First-principles data

ωB97X-D3(BJ) run on the reactant complex of the gas-phase protolysis Co(EtCp)2 + HCOOH → Co(EtCp)(HCOO) + EtCpH, doublet; EtCpH: 1-ethylcyclopentadiene finished: entropy relative to the separated reactants at 298 K and 1 bar = -145.2 J/(mol K), overall charge on the first reactant's atoms by Hirshfeld (stockholder) partitioning = 0.05 e, net spin population on the first reactant fragment = 0.99
r²SCAN run on niobium diboride (NbB2) (P6/mmm), iron diffusion via vacancies, occupying the Nb lattice site, associated with a missing Nb atom (remark: this method missed its lab check; the ideal crystal is unstable in this method; an upper bound) finished: Q at fixed vacancy concentration = 4.88 eV
GGA-PBEsol run on Al incorporated on the Si sublattice where C54-type TiSi2(001) coherently joins O-terminated low-quartz SiO2(0001), one solute atom in 0.59 nm², cells matched 1:1 at the surfaces, in-plane twist 0.1°, SiO2 strains -2.9% and -3.4%, abc setting ordered shortest to longest (remark: the same calculation in r2SCAN missed its lab check; an idealized interface, with no sites tried inside the SiO2; the conductor would break within itself first; the fracture surfaces are metastable; the bare oxygen-rich face may have a lower form) finished: Rice-Wang change in work of separation per solute atom, solute on the TiSi2 fracture surface (negative if embrittling) = 1.17 eV
GGA-PBEsol run on Ru(0001), with a quarter layer of O in hcp hollows (2×2), band of the Hf-N stretch of N bonded to two C and Hf (mixed with the rock of CH3 bonded to N; the higher in wavenumber of 2 such; one mode per cell) at the reacting site after the step Hf(NMe2)4 → Hf(NMe2)3* + NMe2*, 1.0 nm² cell (remark: not checked against measurements; the product may have lower forms) finished: out-of-plane IR intensity per cell = 0.0 km/mol